DFT results

tetragonal BaCo2As2 (101) surface in I4/mmm, slab thickness = 7.3 Å | PBEsol (remark: doubtful) | largest spin moment on one atom 0.000 μB
Sn2CGe in R3m | PBE | lattice constant a 3.965 Å | lattice constant c 20.14 Å
NbWSi4 in C2/m, (100) surface, 12.0 Å film | PET-OMAD-S (machine-learned potential) | surface energy 2.14 J/m²
monoclinic Pt2AuAg (010) surface in C2/m, slab thickness = 5.6 Å | PBEsol | density of states within about 0.2 eV of the Fermi level 0.857 states/eV per atom
hexagonal FeCoSn2 in P6/mmm | PBE | net magnetic moment 0.46 μB per atom
SnGeNBr, 2D sheet | SCAN (remark: doubtful: it includes the strain energy of another functional's geometry) | formation energy -0.10 eV per atom
NaYZnN2 in I4mm, Sb substituting for Zn, 1 in 5 | PBE | net spin moment of the cell 0.970 μB | largest spin moment on one atom 0.132 μB
kyanite (Al2SiO5) in P-1, substitutional germanium impurity at the silicon site (site 2 of 2), 1/4 substitution | r²SCAN (remark: doubtful) | substitution energy 3.69 eV
6H-SiC, substitutional nitrogen impurity at the carbon site (site 3 of 3), 1/24 substitution | PW91 (remark: doubtful: it includes the strain energy of another functional's geometry) | substitution energy -0.03 eV
monoclinic Mg2SnBr6 in C2/m, 2D sheet, 1L | HSE06@PBE | calculated band gap 3.66 eV
Cd2PCl in R3m, (11-20) surface, 8.6 Å film | r²SCAN | calculated smallest direct gap 1.317 eV
trigonal ScAl2N3 in P3m1, neutral nitrogen-on-aluminum antisite defect (site 2 of 2), vs. pure elements, 24 atoms/cell | PBE (remark: doubtful: it includes the strain energy of another functional's geometry) | formation energy 8.81 eV
orthorhombic WMo2 (001) surface in Fmmm, slab thickness = 13.3 Å | PBEsol | density of states within about 0.2 eV of the Fermi level 0.764 states/eV per atom
rutile SnO2 in P42/mnm, (100) surface, 7.2 Å film | PBE | electron affinity 6.38 eV [experiment: SnO2 (P42/mnm): electron affinity = 4.8 eV]
MoC, (11-20) slab, ≈7-Å-thick layer | PBE | work function 4.25 eV
tetragonal ordered WGe0.5Si1.5 in P4mm | PBE | lattice constant a 3.259 Å | lattice constant c 7.985 Å | density 10.27 g/cm³ | mean distance to the nearest neighbour 2.616 Å | shortest distance between two atoms 2.592 Å